Formula & System & Functional & Remark & Result \\
\hline
Cl/TiN(100) with 11.2 Cl atoms nm⁻² adsorbed on the originally clean surface & simulation cell with a 0.71 nm² cross-section parallel to the surface & r2SCAN+rVV10 & a rebuilt layer, which a real surface needn't reach; from a provisional projection & pre-modification mean ICOHP of the back bonds to N that survive, at surface Ti that becomes bonded to 1 added Cl -3.52 eV; mean ICOHP of the intact Ti–N back bonds after modification, for surface Ti bonded to 1 added Cl -3.27 eV \\
β-Si$_3$N$_4$(10$\bar{1}$0) after adsorption of 4.5 chlorine atoms per nm² on the clean surface & simulation cell with a 1.32 nm² cross-section parallel to the surface & r2SCAN+rVV10 & a rebuilt layer, which a real surface needn't reach; from a provisional projection & pre-modification mean ICOHP of the back bonds to N that survive, at surface Si that becomes bonded to 1 added Cl -9.27 eV; mean ICOHP of the intact Si–N back bonds after modification, for surface Si bonded to 1 added Cl -7.92 eV \\